According to PBEsol on rescaled r2SCAN geometries (VASP), interstitial Na atom at a coherent twin interface on the (111) plane of GaP (space group F-43m) (a rotation twin, charge +1, relative to its lowest site in the bulk on the polar fault's lower-energy side) (remark: not checked against measurements; uncertain by about 0.005 eV from the potential step across the fault) has a site energy (0.1 Å from the fault's middle towards the anion face, beside 3 P and 3 Ga) of -0.520 eV.

According to binary-encounter-Bethe (BEB) theory on G0W0 levels//ωB97X-D3(BJ), gaseous NbCl5(SMe2) (name: pentachloro(dimethyl sulfide)niobium) (remark: not checked against measurements) has an electron-impact ionization rate coefficient (Maxwellian electrons, kT = 2 eV) of 7.2e-16 m³/s, an electron-impact ionization rate coefficient (Maxwellian electrons, kT = 3 eV) of 6.5e-15 m³/s, an electron-impact ionization rate coefficient (Maxwellian electrons, kT = 5 eV) of 4.5e-14 m³/s and an electron-impact ionization rate coefficient (Maxwellian electrons, kT = 10 eV) of 2.3e-13 m³/s.

At the rev-vdW-DF2 level, the band of the symmetric Ge-H stretch of GeH3 bonded to Ge (one mode per cell) at the reacting site after the step Ge2H6(g) → Ge2H5* + H* (at two bonded surface atoms (bare Si and bare Si)) on otherwise H-covered Si(110) (1.3 nm² cell) (remark: not checked against measurements; the product may have lower forms) shows an infrared intensity (per cell, field normal to the surface) of 32 km/mol.

According to PBEsol on r2SCAN geometries, interstitial Au in ZrSi2 (space group Cmcm) (remark: not checked against measurements) has a solution energy (against bulk Au) of 1.92 eV.

At the PBE0-D3(BJ)//ωB97X-D3(BJ) level, the gas-phase oxidative addition Ir(MeCp) + GeH4 → IrH(GeH3)(MeCp) (remark: the same calculation in ωB97M-V missed its lab check on transition metals' reaction enthalpies; strong spin-orbit coupling is left out) shows a reaction enthalpy at 298 K of -309.2 kJ/mol.

At the RPBE//rev-vdW-DF2 level, the reaction Ru(chd)(CO)3* → Ru(cyclo[CH2CHCHCHCHCH])(CO)3* + H* on Al-terminated RuAl(100) precovered with 16.1 H per nm² (1.61 nm² cell, chd: 1,3-cyclohexadiene) (remark: any barrier to entering the layer is left out) shows an energy of the transition state relative to the gas-phase reactant of 1.10 eV.

According to r2SCAN, an O atom (bonded to 1 Ga and 3 Zn; 3.14 Å from the defect) at an O vacancy holding two H (charge +2; as one H on metal and a hydroxyl; the missing O was bonded to 4 Zn; nearest metals Zn at 1.9 Å, Zn at 1.9 Å, Zn at 2.3 Å, Zn at 2.9 Å and Zn at 3.1 Å) in amorphous Ga-Zn-O with Ga:Zn = 1:5 (remark: not checked against measurements; a learned potential made the glass; without the cell's charged background, about 0.2 eV higher per unit of positive charge; with the core hole its sign may differ) has an initial-state O 1s binding-energy shift (relative to its element's mean in the defect-free film) of 0.93 eV and an initial-state O 1s binding-energy shift (relative to the same atom without the defect) of 0.11 eV.

At the harmonic transition-state theory on rev-vdW-DF2 level, the reaction AlH2(N(CH3)2)* → AlH(N(CH3)2)* + H* on Al/Cu-terminated η2-CuAl(001) (axes b < c < a) (remark: this method missed its lab check on barriers) shows a log10 of the forward rate constant in s⁻¹ (200 °C) of 6.3, a log10 of the forward rate constant in s⁻¹ (300 °C) of 7.4, a log10 of the forward rate constant in s⁻¹ (400 °C) of 8.3, a log10 of the backward rate constant in s⁻¹ (300 °C, per site at unit coverages) of 8.4 and a log10 of the reaction probability per collision from the gas (300 °C) of 0.0.

According to r2SCAN+rVV10, a polar Pca2_1 ZrO2(001) slab between the (110) faces of two tungsten electrodes shorted together (8 cation planes thick, bcc W strained to fit the film, abrupt single-domain model, polarization counted from cubic fluorite, with 1/2 N added for each outermost cation at its top interface) (remark: not checked against measurements) has a difference between the polarities in the two interfaces' mean electron barrier (polarized up minus down) of -0.19 eV, an energy difference between the polarities (polarized up minus down) of 0.01 J/m² and a voltage on the top electrode that makes both polarities equally stable (to first order) of -0.01 V.

At the r2SCAN + transition-state theory level, Cl interstitial in amorphous In-Ga-Zn-O (In:Ga:Zn = 3:2:1) (mean over sites) (remark: a learned potential made the glass; not checked against measurements; a lower hop is often missed; one hop doesn't show how mobile it is) shows a log10 of the lowest-barrier hop's rate per second (charge -1, Cl moves to another place, at 100 °C) of -4.5, a log10 of the lowest-barrier hop's rate per second (charge -1, Cl moves to another place, at 250 °C) of 0.4 and a log10 of the lowest-barrier hop's rate per second (charge -1, Cl moves to another place, at 400 °C) of 3.1.

At the r2SCAN-D4//ωB97X-D3(BJ) level, RuOF4 + H2O2 → RuO(OOH)F3 + HF (gas-phase protonolysis) (remark: the same calculation in ωB97M-V missed its lab check on activation energies) shows an activation enthalpy at 298 K (from separated reactants, singlet path) of -26.6 kJ/mol.

According to r2SCAN with half a core hole, an O atom (neighbours Zn at 1.87 Å (which has 4 O), Zn at 1.97 Å (4 O), Zn at 2.03 Å (4 O), In at 2.23 Å (5 O); 3.72 Å from the defect) at an O vacancy (charge +2; the missing O was bonded to 1 In and 3 Zn; nearest metals Zn at 2.0 Å, Zn at 2.0 Å, In at 2.4 Å, Zn at 2.5 Å and Zn at 2.9 Å) in a-In–Ga–Zn–O with cation ratio In:Ga:Zn = 1:3:6 (1 eV broadening, energy scale calibrated to ZnO's measured peak) (remark: not checked against measurements; a learned potential made the glass) has a peak cross-section of the O K-edge absorption (1st of 4 peaks) of 0.98 Mb, a peak cross-section of the O K-edge absorption (2nd of 4 peaks) of 0.88 Mb, a peak cross-section of the O K-edge absorption (3rd of 4 peaks) of 1.00 Mb and a peak cross-section of the O K-edge absorption (4th of 4 peaks) of 0.54 Mb.

At the r2SCAN+rVV10//rev-vdW-DF2 level, the reaction MoCl4* → MoCl3* + Cl* on Si-terminated Mo3Si(110) precovered with 14.8 H per nm² (1.35 nm² cell) (remark: the same calculation in rev-vdW-DF2 missed its lab check on clean surfaces' barriers; the saddle has no imaginary mode on a rigid slab; the layer rearranges into a higher form than its reference, and a lower one may exist) shows an energy of the transition state relative to the gas-phase reactant of -2.47 eV and an energy of the transition state less that on the clean surface, both relative to the gas of 0.39 eV.

According to r2SCAN+rVV10, one Na atom on free-standing monolayer 1H-MoSe2 with a vacancy of one Mo and all its six Se neighbours (where it lands) (remark: this method missed its lab check) has a distance from the sheet's mid-plane of 1.73 Å.

At the optB88-vdW//rev-vdW-DF2 level, CoCl2* → CoCl* + Cl* on CoSi2(111), Si-terminated, 3.6 N(CH3)2 nm⁻² precoverage (1.12 nm² cell) (remark: this method puts whole depositions too far uphill) shows a reaction energy (each species adsorbed separately) of -0.66 eV.

According to r2SCAN+rVV10, the reaction SiH3(NiPr2) → SiH3* + NiPr2* (dissociative adsorption) on bare InAs(110) (1.57 nm² cell) (remark: not checked against measurements) has an adsorption energy before reaction (negative if bound) of -0.81 eV, a reaction energy (from the separated reactants to the product) of -0.06 eV and a reaction energy (from the separated reactants to the product, at the best site found) of -0.23 eV.